Calculated properties

We ran PET-OMat-S (machine-learned potential) on the Au-Ga compound Au2Ga (space group P63/mmc, hexagonal) (remark: without LO-TO splitting) and found that its ω_max(Γ) is 148 1/cm.
We ran PET-OMAD-S (machine-learned potential) on Ta3GaC2 (space group P63/mmc) (remark: without LO-TO splitting) and found that its ω_max(Γ) is 654 1/cm.
When CrLi2OF5 (space group Cm, monoclinic) (same cell size and shape as Li2MoOF5) is calculated with r2SCAN (remark: without LO-TO splitting), the ω_max(Γ) is 993 1/cm.
When SrHg2As2 (space group R-3m) is calculated with PET-MAD-S 1.6 (machine-learned potential) (remark: without LO-TO splitting), the ω_max(Γ) is 158 1/cm.
We ran PET-OMAD-S (machine-learned potential) on ordered MgSe0.5Te0.5 (space group P3m1, trigonal) (remark: without LO-TO splitting) and found that its ω_max(Γ) is 286 1/cm.
We ran HSE06 on strontium nickel tin silicide (SrNiSn2Si) (space group I4mm, tetragonal) (remark: without LO-TO splitting) and found that its ω_max(Γ) is 335 1/cm.
We ran PBEsol on magnesium silver tin sulfide (MgAg2SnS4) (space group P-42m, tetragonal) (remark: without LO-TO splitting) and found that its ω_max(Γ) is 338 1/cm.
When In2Al2SbAs3 (space group P-4m2) (+1.5% uniaxial strain along [001]) is calculated with PBEsol (remark: without LO-TO splitting), the ω_max(Γ) is 347 1/cm.